Calculated properties

crystal; space group; case; theory; result
MnRuAl2; Fm-3m; -; DFT-r2SCAN; "shear modulus G 51 GPa; elastic modulus (E) 137 GPa"
Ac2CuO4; P4/nmm; -; DFT-r2SCAN; computed bandgap energy 0.56 eV
vanadium(IV) selenide; Pnnm; -; r2SCAN+rVV10; magnetization M 0.00 Bohr magnetons per atom
trisodium arsenide; P63cm; (11-20)-oriented surface; r2SCAN+rVV10; IP 2.78 eV
CaPbZnGa2GeO8; Pc; -; DFT-r2SCAN; volume per atom 13.7 Å3/atom
Cu6PtO8; Immm; (110)-oriented surface; DFT-r2SCAN; specific surface energy 1.20 J m-2
nickelous nitrate; I41/a; (121)-oriented surface; r2SCAN+U+rVV10; specific surface energy 0.30 J m-2
Al16Hf7SiO40; Pmm2; -; r2SCAN0; magnetization M 0.00 Bohr magnetons per atom